DFT results

[HSE] infinite-layer CaFeO2 (P4/mmm, tetragonal), at the lattice parameters of CaCuO2: largest atomic spin magnetic moment = 3.511 μ_B
[PET-OMat-S (machine-learned potential)] hexagonal Ti6GaAs2 (P-62m, hexagonal): bulk modulus = 131 GPa
[HSE12+SOC] cubic Y6AlGaN2 (Fm-3m, cubic): density of states within about 0.4 eV of the Fermi energy = 0.321 states/eV per atom
[GGA-PBEsol] hexagonal VW3CN3 (P-6m2, hexagonal): bulk modulus = 393 GPa
[LDA] TiTaNb2 (Fm-3m): density of states within about 0.2 eV of the Fermi energy = 1.748 states/eV per atom, mean magnitude of the group velocity on the Fermi surface = 4.286 10⁵ m/s, Hill-averaged shear modulus GH = 26.37 GPa, Young's modulus (Voigt–Reuss–Hill average) = 75.36 GPa, C11 = 230.6 GPa, C12 = 150.1 GPa
[B3LYP] tetragonal PbGaAlSe4 (P4/nbm, tetragonal): bulk modulus = 30 GPa
[r²SCAN] orthorhombic La2Ag3Si (Pmm2, orthorhombic) (remark: doubtful: it relaxed to a cell whose proportions differ from the given one's by over 8%): bulk modulus = 66 GPa
[HSE] rhombohedral HgCd4STe4 (R3m, rhombohedral), -0.8% (0001) biaxial strain: calculated minimum direct energy gap = 0.691 eV, energy relative to the unstrained structure = 1.023 meV atom⁻¹, average in-plane stress (σxx + σyy)/2 (tensile > 0) = -0.619 GPa